Crystal & System & Method & Remark & log10 of the rate constant from the adsorbed state in s⁻¹ at 250 °C \\
\hline
methylated amorphous SiO$_{2}$ as a model for SiOCH, with 2.8 Si–CH$_{3}$ nm⁻² and 1.4 OH nm⁻² & reaction O-[C3H9Si]* + Ta(NMe2)5 → O-Ta(NMe2)4* + [C3H9Si]NMe2 (Ta(NMe2)5 = pentakis(dimethylamido)tantalum) at a full inhibitor layer of (dimethylamino)trimethylsilane (bound by SiMe3(NMe2) + H* → SiC3H9* + C2H7N; 0.7 per nm²), lateral cell area 1.45 nm², under 10 Pa of gas & transition-state theory on rev-vdW-DF2//r2SCAN+rVV10 & not checked against measurements; a higher saddle may lie on the way; from a constrained structure, not a true saddle; one patch of a glass that a learned potential made; the slab may have a lower form; with estimated vibrations & -11.8 \\